First-principles data

Compound  Case  Method  Remark  Result
third transition state of the Ga-As cleavage reaction in the aqueous etching of GaAs by HF (modeled with the Ga(OH)2(H2O)-AsH2 cluster)  no further explicit waters, etchant at 1 mol/L, a path on which the metal first binds the new group; at this point: Ga-As breaks  B3LYP-D4/C-PCM  the vibrations don't confirm a saddle  Ga–As(leaving group) distance 3.472 Å; imaginary frequency (absolute value) 20 1/cm
the first transition state in the aqueous cleavage of the Ga-As bond of GaCl2(H2O)-AsH2 (a cluster model of GaAs) by OH⁻  3 further explicit waters, etchant at 1 mol/L, hydrolysis; at this point: Ga-O forms and Ga-As breaks  B3LYP-D4/C-PCM  -  Ga–As(leaving group) distance 3.252 Å; imaginary frequency (absolute value) 132 1/cm; internuclear distance of the nascent Ga–O bond 1.947 Å; angle θ between the incipient bond and the bond to the leaving group (LG) 81 deg